CaMg2Rh [Pnma]
functional: SCAN+rVV10
density of states within about 0.4 eV of the Fermi level: 0.457 states/eV per atom

A15 Mo3Ge [Pm-3n], Sb replacing Ge, sublattice concentration 1/8
functional: LDA
density of states within about 0.4 eV of the Fermi level: 0.515 states/eV per atom

ordered Sn0.4375Ge0.125Si0.4375 [P2]
functional: optPBE-vdW
density of states within about 0.4 eV of the Fermi level: 0.060 states/eV per atom

TaVRh6 [P4/mmm], neutral interstitial H atom, 32-atom supercell
functional: r²SCAN
density of states within about 0.4 eV of the Fermi level: 0.577 states/eV per atom

SrCa2Ga2 [I4/mmm], La replacing Sr, sublattice concentration 1/5
functional: r²SCAN
density of states within about 0.4 eV of the Fermi level: 0.811 states/eV per atom

FePt2Ni9 [P4/mmm], Co replacing Pt, sublattice concentration 1/8
functional: GGA-PBEsol
density of states within about 0.4 eV of the Fermi level: 1.255 states/eV per atom
spin polarisation near the Fermi level: -51.17 %
net spin moment of the cell: 38.59 μB
largest spin moment on one atom: 2.879 μB

TiRh3 [Pm-3m], Y replacing Rh, sublattice concentration 1/24
functional: r²SCAN
density of states within about 0.4 eV of the Fermi level: 0.795 states/eV per atom

NaInGe [F-43m], Mg substituting for Na, 1 in 8
functional: HSE
density of states within about 0.4 eV of the Fermi level: 0.134 states/eV per atom

SrIr2Zn [R-3m], Ni replacing Ir, sublattice concentration 1/16
functional: HSE
density of states within about 0.4 eV of the Fermi level: 0.424 states/eV per atom

RuPt2Al4 [R-3m], Ag replacing Pt, sublattice concentration 1/8
functional: GGA-PBEsol
remark: doubtful
density of states within about 0.4 eV of the Fermi level: 0.226 states/eV per atom

Co3AsO8 [R-3m], neutral As monovacancy, 48-atom supercell
functional: GGA-PBEsol
density of states within about 0.4 eV of the Fermi level: 0.655 states/eV per atom
spin polarisation near the Fermi level: -58.95 %
net spin moment of the cell: 12.96 μB
largest spin moment on one atom: 0.796 μB

Ru2CoAgAl4 [R-3m], neutral Al monovacancy (14-fold site), 32-atom supercell
functional: r²SCAN
density of states within about 0.4 eV of the Fermi level: 0.282 states/eV per atom